First-principles data

cobalt carbide (Co2C) (space group No. 58)
functional: PBEsol
density of states within about 0.2 eV of the Fermi level: 0.933 states/eV per atom

Cd3Sn3STe5 (space group No. 8)
functional: PET-OMAD-S (machine-learned potential)
formation energy: -0.30 eV per atom

hafnium cobalt nickel silicide (Hf4CoNi3Si4) (space group No. 25)
functional: r²SCAN+rVV10
formation energy: -0.41 eV per atom

TaCo2Ga (space group P4/mmm)
functional: r2SCAN
density of states within about 0.2 eV of the Fermi level: 0.385 states/eV per atom
mean Fermi velocity: 3.530 10⁵ m/s
spin polarisation near the Fermi level: 95.23 %
largest spin moment on one atom: 1.150 μB

KCs2HSe2O8 (space group No. 12)
functional: PBEsol
calculated band gap: 3.97 eV

post-perovskite MgGeO3 (space group Cmcm), -1% biaxial strain in the (100) plane
functional: r2SCAN
lattice constant a: 2.817 Å
lattice constant b: 9.242 Å
lattice constant c: 6.862 Å
density: 5.388 g/cm³
mean distance to the nearest neighbour: 1.921 Å
shortest distance from Ge to its first shell of neighbours: 1.882 Å
experiment: unstrained MgGeO3 (ilmenite, R-3): density 4.97 g/cm³

MnFe2Al4 intermetallic (space group No. 166)
functional: PBEsol
density of states within about 0.2 eV of the Fermi level: 0.459 states/eV per atom
spin polarisation near the Fermi level: -11.72 %
largest spin moment on one atom: 2.793 μB
magnetocrystalline anisotropy (positive for an easy axis): 0.044 meV/atom
magnetocrystalline anisotropy per volume (positive for an easy axis): 0.541 MJ/m³
orbital moment of the most magnetic element: 0.021 μB

Cs3WO8 (space group I-42m)
functional: r2SCAN
formation energy: -1.27 eV per atom

Sc5Co4Pb intermetallic (space group No. 123)
functional: PBEsol
lattice constant a: 3.076 Å
lattice constant c: 17.39 Å
density: 6.739 g/cm³
mean distance to the nearest neighbour: 2.696 Å

Ni6AgAu intermetallic (space group No. 123), non-spin-polarized
functional: optB86b-vdW
density of states within about 0.2 eV of the Fermi level: 2.388 states/eV per atom

silver silicide (Ag4Si3) (space group No. 107)
functional: PBEsol
volume: 15.9 Å³ per atom

Sn2Zn5Se2Te5 (space group R3m)
functional: r2SCAN
density: 5.235 g/cm³
mean distance to the nearest neighbour: 2.645 Å
lattice constant a: 4.254 Å
lattice constant c: 82.58 Å
mean distance from the Sn site to its 4 nearest neighbours: 3.048 Å

SbN9 (space group No. 148)
functional: MS1
median energy of the optical transitions: 5.942 eV

indium fluoride (In2F3) (space group No. 12)
functional: SevenNet-l3i5 (machine-learned potential)
formation energy: -2.08 eV per atom

Ca2LaYGa4Si4 (space group C2/m), on the lattice of Ca2LaYAl4Si4
functional: SOGGA11
density of states within about 0.4 eV of the Fermi level: 0.405 states/eV per atom

SrIr3Zn2 (space group P6/mmm)
functional: PBEsol
remark: without LO-TO splitting
highest zone-center phonon: 279 cm⁻¹